Simulation summary

Calculations on a (11-20)-oriented surface of AlBAs2 (No. 160) (7.4 Å film) with HSE yield an ionization potential of 5.5 eV.
Calculations on a (11-20)-oriented surface of RuW (No. 166) (8.3 Å film) with GGA-PBEsol yield a mean nearest-neighbor separation of 2.583 Å, a height difference between the highest and lowest nuclei in the film of 6.567 Å and a shortest interatomic distance of 2.553 Å.
With GGA-PBE, we obtain for Ga3ScO6 (No. 146) a calculated band gap E_g of 3.0 eV.
With PET-MAD-S 1.6 (machine-learned potential), we obtain for SnGeSb4Se8 (No. 12) (remark: doubtful: it includes the strain energy of another functional's geometry) a formation enthalpy of -0.3 eV per atom.
With GGA-PBE, we obtain for a Zr-for-Sn substitution in cubic SnBaO3 (No. 221) (1 in 7) a calculated largest gap near E_F of 1.518 eV and a calculated highest occupied to lowest unoccupied eigenvalue gap of 1.518 eV. Measurements on SnBaO3 (cubic perovskite, Pm-3m) find a band gap of 2.99 eV (single crystal, 298 K, indirect, melt-grown, undoped, optical absorption).
Calculations on CrCuF4 (No. 65) with GGA-PBE yield a mean density of states in a window of roughly ±0.2 eV centred on E_F of 0.378 states/eV per atom, a spin polarization near the Fermi level of 99.01 % and a largest on-site spin moment of 2.548 μB.
With GGA-PBEsol, we obtain for a (110)-oriented film of PtFe (about 8 Å thick, with Co for the outermost Fe) a mean density of states in a window of roughly ±0.2 eV centred on E_F of 1.096 states/eV per atom, a spin polarization near the Fermi level of -52.85 % and a largest on-site spin moment of 2.984 μB.
With GGA-PBEsol, we obtain for NbTaLi2O6 (No. 146) a shear modulus (VRH average) of 39.04 GPa, a Young's modulus (Voigt–Reuss–Hill average) of 102.2 GPa, a maximum zone-centre phonon frequency ω_max of the modelled cell of 776.2 cm^-1, an E_mix (ref. LiNbO3 and LiTaO3, both R-3) of 0.969 meV per atom, a Poisson's ratio ν_H in the Hill approximation of 0.309 and an aggregate compressional wave velocity V_P of 4.957 km/s.
Calculations on VO2(R) with GGA-PBE yield a mean density of states in a window of roughly ±0.2 eV centred on E_F of 0.513 states/eV per atom, a spin polarization near the Fermi level of 96.63 % and a largest on-site spin moment of 1.051 μB.
Calculations on the (11-20) surface of PbCdSe2 (R-3m) (4.2 Å film) with GGA-PBEsol yield a γ_surf of 0.2 J m⁻².
With PET-MAD-S 1.6 (machine-learned potential), we obtain for a (100)-oriented surface of CuPt (No. 12) (14.6 Å film) a γ_surf of 2.0 J m⁻².
With GGA-PBEsol, we obtain for a (010)-oriented surface of Al3P2As (No. 44) (17.6 Å film) a γ_surf of 1.0 J m⁻².